First-principles data

Crystal  Symmetry  System  Method  Remark  Result
the reaction SiH3F* → SiH2F* + H* on Si/Ti-terminated Ti5Si3(0001)  -  -  r2SCAN+rVV10//rev-vdW-DF2  the same calculation in rev-vdW-DF2 missed its lab check; the saddle has no imaginary mode on a rigid slab; run without spin, with rev-vdW-DF2's change with spin added; the program warned about an electronic state; the barrier may be too low, as DFT didn't follow the whole path; it probably has a faster way to split; the saddle is mainly another motion than the bond's breaking  energy of the transition state relative to the gas-phase reactant -2.17 eV
gaseous TiEtCl  -  name: chloro(ethyl)titanium  r2SCAN-D4//ωB97X-D3(BJ)  not checked against measurements; a ground state's spin is unsure  adiabatic electron affinity (the anion is rearranged) 0.72 eV; anion vertical detachment energy (the anion is rearranged) 1.03 eV
SiCl3OCH(CH3)2 adsorbed on the (131) surface of C54-phase TiSi2 with mixed Si/Ti termination (lattice parameters a < b < c)  -  -  optB88-vdW//rev-vdW-DF2  the same calculation in rev-vdW-DF2 missed its lab check on binding energies  harmonic free energy of adsorption at 10 Pa (200 °C) 0.05 eV; harmonic free energy of adsorption at 10 Pa (300 °C) 0.33 eV; harmonic free energy of adsorption at 10 Pa (400 °C) 0.61 eV
Si2H6(a) + Cl(a) → SiH3SiH2(a) + HCl(a) on CoSi2(111) (Si-terminated)  -  -  harmonic transition-state theory on r2SCAN+rVV10//rev-vdW-DF2  the same calculation in rev-vdW-DF2 missed its lab check on barriers; a bond is so stretched that an adsorbate may be little more than its pieces; DFT didn't follow the whole path  log10 of the backward rate constant in s⁻¹ (300 °C, per site at unit coverages) 0.7
Si3H8(a) → SiH3SiHSiH3(a) + H(a) on Si-terminated t-MoSi2(112) predosed to a coverage of 12.1 O atoms/nm²  -  in-plane cell area 1.24 nm²  harmonic transition-state theory on optB88-vdW//rev-vdW-DF2  the same calculation in rev-vdW-DF2 missed its lab check on clean surfaces' barriers; the surface itself rearranges; the layer has a lower arrangement that the search missed; may include a further rebuilding of the surface  log10 of the forward rate constant in s⁻¹ (200 °C) -1.0; log10 of the forward rate constant in s⁻¹ (300 °C) 1.4; log10 of the forward rate constant in s⁻¹ (400 °C) 3.1; log10 of the backward rate constant in s⁻¹ (300 °C, per site at unit coverages) 0.9
amorphous In-Ga-Zn oxide (In:Ga:Zn = 3:2:1)  -  O vacancy holding one H (charge 0; as H on metal; the missing O was bonded to 1 In, 1 Ga and 1 Zn; nearest metals Ga at 1.9 Å, In at 2.0 Å, Zn at 2.3 Å, In at 2.8 Å and Ga at 3.0 Å)  HSE06 on r2SCAN geometries  not checked against measurements; a learned potential made the glass; it may ionize in a larger cell; this form is never the stable one in HSE06  standard deviation of the whole ESR pattern from In, Ga and H hyperfine splittings 519.7 mT; standard deviation of the whole ESR pattern from In, Ga and H hyperfine splittings (without the nucleus that adds most) 88.0 mT; participation ratio of the spin (as a share of a cell of about 170 atoms) 0.033
surface-bound CH3C(O)CHC(CH2)O on PtSi (011) in the b < a < c axis setting, Si-terminated  -  -  rev-vdW-DF2  -  shortest bond from adsorbate C to surface Si 2.02 Å; shortest bond from adsorbate O to surface Si 1.73 Å; longest C-C bond length within the adsorbate 1.48 Å; longest C-O bond length within the adsorbate 1.37 Å
COOH* → COH* + O* on Ru(10-15)  -  -  optB88-vdW//rev-vdW-DF2  not checked against measurements  reaction energy (each species adsorbed separately) -0.49 eV
clean TiN(100)  -  reaction [C4H9S]* + TiCl4 → Cl* + [C4H9S]TiCl3 at a full inhibitor layer of butanethiol (bound by BuSH → C4H9S* + ½ H2; 5.6 per nm²), less one molecule per cell,, 1.78 nm² periodic slab, gas held at 10 Pa  transition-state theory on optB88-vdW//r2SCAN+rVV10  not checked against measurements; from a constrained structure, not a true saddle; the reference layer relaxed to a lower form; with estimated vibrations  log10 of the reaction probability per collision (250 °C) -11.6
bare silicon (001) surface with a 2×1 reconstruction  -  band of the Si-C stretch of CH3 bonded to Si (mixed with the wag of SiH2 bonded to C and Ge; one mode per cell) at the reacting site after the step SiH3CH3(g) → SiH2CH3* + H* (at neighbouring atoms of two dimers in one row (bare Si and bare Ge)), in-plane cell area of 2.4 nm²  rev-vdW-DF2  the product may have lower forms  harmonic wavenumber 683 cm-1
gas-phase dissociation IrMe3 → IrMe2 + CH3  -  -  r2SCAN-D4//ωB97X-D3(BJ)  not checked against measurements  bond dissociation energy at 0 K 2.64 eV
amorphous SiO2 surface at a coverage of 4.1 OH per nm²  -  C atom (in CH3Ga; bonded to 3 H and Ga) of the adsorbed product of the step O-H* + O-GaMe2* → (O)2GaMe* + CH4 (earlier: GaMe3 binds at O-H and loses Me as CH4), surface coverage 0.69 nm⁻²  r2SCAN ΔSCF on r2SCAN+rVV10 geometries  not checked against measurements; one small patch, and a learned potential made the glass; the surface is metastable, as it has a lower form; the product may have lower forms  core-level C 1s binding-energy shift (relative to C bonded to 3 H and Ga in gaseous GaMe3) 0.80 eV; initial-state part of the C 1s shift (relative to C bonded to 3 H and Ga in gaseous GaMe3) 1.50 eV; final-state (screening) part of the C 1s shift (relative to C bonded to 3 H and Ga in gaseous GaMe3) -0.70 eV
the gas-phase dissociative electron attachment e⁻ + EtSH → CH3CH2S + H⁻  -  parent molecule: ethanethiol  PBE0-D3(BJ)//ωB97X-D3(BJ)  not checked against measurements  thermochemical threshold energy at 0 K 2.97 eV
oxygen vacancy near the interface of (0001)-oriented GaN with HfO2  -  2.5 Å into amorphous HfO2 from interface 1 (Ga face, (0001), of GaN), site bonded to 3 Hf  r2SCAN  one site in one model; shallow levels aren't counted; a lower structure may be missing  stable charge across the gap of GaN 2 e
amorphous In-Ga-Zn-O (In:Ga:Zn = 2:1:2)  -  O atom (bonded to 1 In, 1 Ga and 2 Zn; 2.76 Å from the defect) at an O vacancy (charge +2; the missing O was bonded to 2 In and 2 Zn; nearest metals Zn at 1.8 Å, In at 2.3 Å, Zn at 2.9 Å, In at 2.9 Å and Zn at 3.2 Å)  HSE06 on r2SCAN geometries  such values missed their lab check; a learned potential made the glass  quadrupole coupling C_Q of ¹⁷O -2.56 MHz
interstitial N at the coincidence interface of NiAl(110) with two sheets of graphene  -  area per solute 1.04 nm², commensurate at 9:20 surface cells, twist angle of 30°, in-plane strains of 0.8% and -1.2% in the graphene  RPBE+D4  the same calculation in r2SCAN missed its lab check; an idealized interface, with no sites tried inside the graphene  Rice-Wang change in the work of separation per solute atom (negative if embrittling) (solute on the NiAl fracture surface) 0.07 eV
the gas-phase dissociative electron attachment e⁻ + AuBr → Au + Br⁻  -  -  ωB97M-V//ωB97X-D3(BJ)  not checked against measurements  thermochemical threshold energy at 0 K -0.68 eV
a-HfO2 with a surface OH coverage of 6.7 per nm²  -  reaction [C4H10O3P]H* + Hf(OtBu)4 → [C4H10O3P]Hf(OtBu)3* + tBuOH (Hf(OtBu)4 = tetrakis(tert-butoxo)hafnium) at a full inhibitor layer of butylphosphonic acid (bound by BuPO3H2 + OH* → PC4H10O3* + H2O; 3.3 per nm²), 1.19 nm² periodic slab, gas held at 10 Pa  transition-state theory on ωB97M-V//r2SCAN+rVV10  not checked against measurements; one patch of a glass that a learned potential made; with estimated vibrations  log10 of the reverse rate constant in s⁻¹ (250 °C) 8.7; Arrhenius activation energy of desorption of the gaseous product (250 °C) 0.50 eV; log10 of the rate constant of desorption of the gaseous product in s⁻¹ (250 °C) 11.0; log10 of the reaction probability per collision (250 °C) -12.2
iridium  Fm-3m  substrate-free layer, 0.77 nm thick, parallel to the (100) plane, slab of 4 atomic layers, ordered F adlayer (6.7 atoms/nm²) on the top surface, 300 K, transport along [001]  PBEsol on rescaled r2SCAN geometries  not checked against measurements  ballistic conductance per width (Fermi level shifted by -0.2 eV) 15.4 G₀/nm; ballistic conductance per width (Fermi level shifted by -0.1 eV) 15.4 G₀/nm; ballistic conductance per width (Fermi level shifted by +0.1 eV) 14.9 G₀/nm; ballistic conductance per width (Fermi level shifted by +0.2 eV) 13.4 G₀/nm
the gas-phase dissociative electron attachment e⁻ + CF3CH=CHCF3 → CF3CHCH + CF3⁻  -  parent molecule: (E)-1,1,1,4,4,4-hexafluoro-2-butene  ωB97M-V//ωB97X-D3(BJ)  not checked against measurements  thermochemical threshold energy at 0 K 2.88 eV
Si2N2O in the amorphous state  -  reaction Si-N + H2 → Si-H + H-N of one molecule with one Si-N bond, at one 1.88 Å bond selected for low transition-state and product energies, attacked Si coordinated by 4 N, leaving N by 3 Si, Si–N–Si angles of 89° and 156° to the breaking bond  r2SCAN on r2SCAN+rVV10 geometries  not checked against measurements; a learned potential made the glass  energy of the molecule beside the bond before it reacts (relative to the free gas and the empty glass) 0.64 eV
gaseous Hf(MeCp)  -  name: (methylcyclopentadienyl)hafnium  B2GP-PLYP-D3(BJ)//ωB97X-D3(BJ)  not checked against measurements; spin-contaminated  vertical ionization energy 5.86 eV; vertical electron affinity 0.16 eV
the gas-phase reaction SI → S + I  -  -  ωB97M-V//PBE0-D3(BJ)  not checked against measurements; spin-orbit coupling is treated only roughly  bond dissociation enthalpy at 298 K 210.6 kJ/mol; Gibbs energy of reaction at 298 K and 1 bar 182 kJ/mol; Gibbs energy of reaction at 500 K and 1 bar 162 kJ/mol; Gibbs energy of reaction at 700 K and 1 bar 141 kJ/mol
tetragonal (P42/nmc) HfO2 with Ti on 6.25% of the cation sites  -  clamped to the polar phase's (001) plane at -3% biaxial strain, in its own lowest orientation, one quasi-random Hf30Ti2O64 cell  LDA  the same calculation in r2SCAN+rVV10 missed its lab check; the tetragonal cell is distorted, and is tetragonal only on average  energy relative to the polar Pca21 film 25.9 meV per formula unit
a single Ag adatom on bare θ-TaN(0001), ending in Ta  -  unreacted with the surface  r2SCAN+rVV10  this method missed its lab check; the program warned about an electronic state; the slab's magnetism may be an artefact  binding energy against the free atom (positive if bound) 3.48 eV
TiO2(001) (anatase, hydroxylated, terminal OH at 4.7 nm⁻²)  -  Ti atom (in C9H21O6Ti; bonded to 3 O, and to 2 O of the surface) of the adsorbed product of the step O-Ti(OiPr)3* + O3 → O-Ti(OiPr)2(OCMe2-OOOH)* (earlier: Ti(OiPr)4 binds at O-H and loses OiPr as iPrOH), surface coverage 0.78 nm⁻²  r2SCAN on r2SCAN+rVV10 geometries  the real surface's full reconstruction is left out; the product may have lower forms  Bader charge of Ti (ground state) 2.27 e; Bader charge of Ti (with the core hole, counting its charge) 2.06 e; adsorbate's gain of Bader electrons with the core hole (which overstates the charge transfer) 0.36
4H-carborundum  -  O–B defect pair (O_i–B_C), 4H polytype, charge +2, spin 1/2, on the quasi-cubic site of C, about Cs symmetry, nucleus: Si with 4 C at 1.88 to 1.90 Å, 2.91 Å from the atom with the most spin  r2SCAN on HSE06 geometries  -  net spin on the atom (in its Voronoi cell) 0.007 electrons
β-Si3N4(0001) with 6.0 NH2 and 6.0 NH per nm²  -  band of the bend of NH bonded to two Si (the lower in wavenumber of 2 such; one mode per cell) at the reacting site after the step N-H* + MoF6 → N-MoF5* + HF, 1.5 nm² cell  r2SCAN+rVV10  such values missed their lab check in r2SCAN+rVV10; the product may have lower forms  harmonic wavenumber 743 cm-1
carbon  Fd-3m  Mn at a substitutional site, ground-state configuration in each charge state  r2SCAN  -  lowest principal value of the elastic dipole (positive if it expands the crystal) (charge 0) 23.3 eV; middle principal value of the elastic dipole (positive if it expands the crystal) (charge 0) 23.3 eV; highest principal value of the elastic dipole (positive if it expands the crystal) (charge 0) 28.6 eV
amorphous Al2O3 film on amorphous In3GaZn2O8  -  O vacancy with added 2 H (charge +3; spin moment 1 μB; 1.9 Å into the amorphous In3GaZn2O8 from the interface; nearest its centre are O at 1.1 Å, H at 1.2 Å and H at 1.3 Å) in a stack  PBEsol on HSE06 geometries  atoms' shifts narrowly missed their lab check; one small model of the interface; includes a wider rearrangement of the stack; the passivant doesn't stay bonded at the defect  initial-state In 3d binding-energy shift caused by the defect (one atom 3.6 Å from the defect's centre) 1.27 eV; initial-state Zn 2p binding-energy shift caused by the defect (one atom 3.6 Å from the defect's centre) 0.70 eV; initial-state Zn 2p binding-energy shift caused by the defect (one atom 3.9 Å from the defect's centre) 0.46 eV; initial-state O 1s binding-energy shift caused by the defect (one atom 4.0 Å from the defect's centre, the lower in value of 2 sorts there) 0.56 eV; initial-state O 1s binding-energy shift caused by the defect (one atom 4.0 Å from the defect's centre, the higher in value of 2 sorts there) 1.11 eV; initial-state O 1s binding-energy shift caused by the defect (one atom 4.4 Å from the defect's centre) -0.34 eV
amorphous InGaZnO4  -  O atom (bonded to 2 In, 1 Ga and 1 Zn at 1.88 to 2.19 Å), defect-free, quenched sample 2  r2SCAN  such values missed their lab check; a learned potential made the glass  quadrupole coupling C_Q of ¹⁷O 2.47 MHz; field-gradient asymmetry η 0.45
Os2Al3  I4/mmm  Al interstitial  RPBE + dilute-defect thermodynamics  not checked against measurements; a host atom left its site as it relaxed  effective formation energy at low temperature (stoichiometric crystal) 4.91 eV